Computed values

Q: What does SCAN+rVV10 give for Au2Te2Y7 in Imm2, orthorhombic?
A: The electronic density of states near the Fermi level (within about 0.4 eV) is 0.839 states/eV per atom.

Q: What does HSE06 give for AuCa2Mg(110) surface in P4/mmm, tetragonal (t_film = 10.2 Å)?
A: The work function is 2.80 eV.

Q: What does PBEsol give for a (001) thin film of CdNaO2Rb (roughly 7 angstroms thick, using the ordered phase's crystallographic axes, outermost rubidium atoms replaced by thallium)?
A: The computed bandgap is 1.93 eV.

Task: estimate the r²SCAN result for a neutral Bi vacancy in In5Bi2Te in Fmm2 (32-atom cell).
Answer: electronic density of states near the Fermi level (within about 0.4 eV) 0.409 states/eV per atom

Task: estimate the LDA result for AsGa2In2Sb3(11-20) surface in P3m1, trigonal (t_film = 11.0 Å) (remark: doubtful: it includes the strain energy of another functional's geometry).
Answer: γ_surf 0.42 J/m^2

Q: What does HSEsol give for Ir5Pt(100) surface in Cmmm, orthorhombic (t_film = 5.8 Å)?
A: The computed bandgap is 0.00 eV.

Task: estimate the r²SCAN result for V_{Ni}^{0} in GaNiZr4 in I422, tetragonal (24-site supercell).
Answer: electronic density of states near the Fermi level (within about 0.4 eV) 1.043 states/eV per atom

Task: estimate the DSH result for Sb substituting for Ti in Cs2TiF6 in Fm-3m (1 in 4).
Answer: computed largest Eg near the Fermi energy 5.993 eV, computed E_LUMO − E_HOMO 4.613 eV, total magnetization of the cell 1 μ_B and highest spin magnetic moment among all atomic sites 0.239 μ_B

Task: estimate the r²SCAN result for In_{B} in BCuO2 in I-42d, tetragonal (1 of 10 replaced).
Answer: unit cell dimension a 4.360 angstrom, c 7.187 angstrom, ⟨d⟩ from the doped site to its 4 NNs 2.029 angstrom and relative change in volume per atom 6.502 %

Q: What does WC give for a (110) thin film of NbPt2 (t ≈ 10 Å, outermost Nb atoms replaced with Ta)?
A: The computed bandgap is 0.00 eV.

Q: What does optB88-vdW give for In_{Ge} (site 1 of 2) in Ge2N8Si3Sn in Pm, monoclinic (1 of 4 replaced) (remark: doubtful: the moment doesn't fit the electron count, so bands are partly filled on this k-mesh)?
A: The total magnetization of the cell is 0.753 μ_B and the highest spin magnetic moment among all atomic sites is 0.355 μ_B.

Q: What does HSE06 give for Mo_{Ge} in quartz-type GeO2 (1 of 9 replaced)?
A: The computed largest Eg near the Fermi energy is 3.173 eV, the computed E_LUMO − E_HOMO is 2.141 eV and the total magnetization of the cell is 2 μ_B.
Experiment gives undoped GeO2 (hexagonal, quartz type, P3121) a band gap of 6.6 eV.

Q: What does r2SCAN+D3(BJ)-ATM give for F6RbRu(11-20) surface in R-3m, rhombohedral (t_film = 11.7 Å)?
A: The ionization energy is 8.30 eV.

Q: What does HSE06 give for GeMnZr(100) surface in I4/mmm, tetragonal (t_film = 11.3 Å)?
A: The computed bandgap is 0.00 eV.

Task: estimate the r²SCAN result for BaFeO6Te(11-20) surface in P312, trigonal (t_film = 10.2 Å).
Answer: γ_surf 0.75 J/m^2

Task: estimate the BEEF-vdW result for Sr4Pt2Cu6PbAs7 in Cm (middle pair).
Answer: electronic density of states near the Fermi level (within about 0.4 eV) 0.369 states/eV per atom

Q: What does PBEsol give for a neutral Cu-on-Pt antisite (next to 2 Cu and 10 Pt) in Pt8Cu in I4/mmm (27-atom cell, Pt-rich)?
A: The defect formation energy is 0.15 eV.

Q: What does r2SCAN+D3(BJ)-ATM give for Mo3Nb5(110) surface in P4/mmm, tetragonal (t_film = 4.5 Å) (remark: doubtful: it includes the strain energy of another functional's geometry)?
A: The γ_surf is 2.89 J/m^2.

Task: estimate the HSE03 result for GdNbO4(001) surface in P2/c, monoclinic (t_film = 10.6 Å).
Answer: ionization energy 8.00 eV

Task: estimate the optPBE-vdW result for N2OTaY(100) surface in Pnma, orthorhombic (t_film = 11.4 Å).
Answer: ionization energy 5.70 eV

Task: estimate the mBEEF result for a neutral Mn vacancy in HfMn4Al in F-43m (24-atom cell) (remark: doubtful).
Answer: electronic density of states near the Fermi level (within about 0.4 eV) 0.834 states/eV per atom, spin polarisation near the Fermi level -14.58 %, total magnetization of the cell 15.54 μ_B and highest spin magnetic moment among all atomic sites 2.570 μ_B

Q: What does PBEsol give for Ag3NaSe4Zr in P-43m, cubic?
A: The incompressibility is 36 GPa.

Q: What does vdW-DF-C09 give for Nb2CSe2 in P-3m1?
A: The V/N is 17.2 Å³ per atom.

Q: What does r²SCAN give for Mn4RuTi5 in P4/mmm, tetragonal (remark: doubtful)?
A: The total magnetic moment per atom is 0.34 Bohr magnetons per atom.

Task: estimate the HSEsol result for CoNi3Pt(11-20) surface in R3m, rhombohedral (t_film = 3.9 Å).
Answer: total magnetic moment per atom 1.09 Bohr magnetons per atom

Task: estimate the revTPSS result for Rh_{Ni}^{0} in Ni4RhTa in F-43m, cubic (24-atom supercell, referenced to the pure elements) (remark: doubtful: it includes the strain energy of another functional's geometry).
Answer: defect formation energy 0.47 eV

Q: What does LDA give for HfS2Se2Ti in C2/m, monoclinic?
A: The electronic density of states near the Fermi level (within about 0.4 eV) is 0.331 states/eV per atom.

Q: What does mBEEF give for Fe_{Ni} in C15 Ni2Np (25% Fe doping) (remark: doubtful: the run may have ended in a false, metastable or unconverged electronic or spin state)?
A: The electronic density of states near the Fermi level (within about 0.4 eV) is 2.305 states/eV per atom, the spin polarisation near the Fermi level is 8.24 %, the total magnetization of the cell is 1.898 μ_B and the highest spin magnetic moment among all atomic sites is 1.088 μ_B.

Q: What does PBEsol give for HfSiTa(100) surface in P4/nmm, tetragonal (t_film = 7.6 Å)?
A: The work function is 4.22 eV.

Task: estimate the MS1 result for Rh6Mg4InGa in I4/mmm (remark: doubtful: it includes the strain energy of another functional's geometry).
Answer: formation energy per atom -0.55 eV per atom

Task: estimate the HISS result for Au2PdZn5 in C2/m, monoclinic.
Answer: electronic density of states near the Fermi level (within about 0.4 eV) 0.188 states/eV per atom

Q: What does HSE06 give for a (010) thin film of AlCa2Si (roughly 11 angstroms thick, using the ordered phase's crystallographic axes, outermost calcium atoms replaced by zirconium)?
A: The electronic density of states near the Fermi level (within about 0.2 eV) is 0.656 states/eV per atom.